DFT results

amorphous SiO2 surface with an OH density of 4.1 nm⁻², reaction O-[C3H9Si]* + Hf(MeCp)2Me2 → O-Hf(MeCp)2Me* + [C3H9Si]Me (Hf(MeCp)2Me2 = dimethylbis(methylcyclopentadienyl)hafnium) at a full inhibitor layer of (dimethylamino)trimethylsilane (bound by SiMe3(NMe2) + H* → SiC3H9* + C2H7N; 2.8 per nm²), less one molecule per cell,, 1.45 nm² cell, gas at 10 Pa
functional: transition-state theory on r²SCAN+rVV10
remark: not checked against measurements; a higher saddle may lie on the way; from a constrained structure, not a true saddle; one patch of a glass that a learned potential made; the slab has a lower form; with estimated vibrations
base-10 logarithm of the per-site net rate in s⁻¹ at 150 °C, assuming no competing reactions: -33.2
base-10 logarithm of the per-site net rate in s⁻¹ at 250 °C, assuming no competing reactions: -27.3
base-10 logarithm of the per-site net rate in s⁻¹ at 350 °C, assuming no competing reactions: -23.3